Simulation summary

Formula; System; Functional; Remark; Result
P6/mmm TiB2(10-12) on Pmn21 AgCd2GaS4(100); -; r²SCAN+rVV10 with HSE06 band edges; this method failed a lab check: a barrier's change between two metals on one substrate; "electron barrier 0.29 eV; hole barrier 1.93 eV"
CoSi2–Si(001) interface, with segregated Er; -; r2SCAN; -; interface energy 0.77 J/m²
crystalline Mo3Ag on amorphous HfSiO4 with 2 O/nm² between them; -; r2SCAN; "a learned potential made the glass; this method failed its lab check"; effective work function 4.471 eV
cubic LaRu2(111)/rhombohedral Al2O3(0001) contact; -; r²SCAN+rVV10 with HSE06 band edges; this method failed a lab check: a barrier's change between two metals on one substrate; "electron barrier 3.70 eV; hole barrier 4.50 eV"
YC2–N-terminated diamond(111) interface; -; r²SCAN with HSE06 band edges; this method failed its lab check; "electron barrier 0.49 eV; hole barrier 4.80 eV"
P42/mnm MoO2(101) on C2/c Ta2O5(100); -; r²SCAN+rVV10; this method failed a lab check: work of separation; work of separation 2.77 J/m²
I4/m Zr5Te4(100) on P4/mmm MnIr(110); -; r²SCAN+rVV10; -; "work of separation 2.26 J/m²; shortest distance across 2.54 Å; contact potential -1.39 eV"
As in place of Ge or Si at the interface of Ti5Si3(0001) on Si0.5Ge0.5(111); 1.88×10¹⁴ per cm²; r2SCAN; "another sort of site lies lower; the contact is strongly strained; an idealized interface; this method failed its lab check"; "energy relative to the main interface site (in place of Ge, in the interior of Si0.5Ge0.5) 1.44 eV; energy relative to the main interface site (in place of Si, in the interior of Si0.5Ge0.5) 1.50 eV; energy relative to the main interface site (in place of Si, in the sixth atomic layer of Si0.5Ge0.5) 1.31 eV; energy relative to the main interface site (in place of Ge, in the third atomic layer of Si0.5Ge0.5) 0.76 eV; energy relative to the main interface site (in place of Ge, in the first atomic layer of Si0.5Ge0.5) 0.65 eV; energy relative to the main interface site (in place of Si, in the first atomic layer of Ti5Si3) 0.35 eV"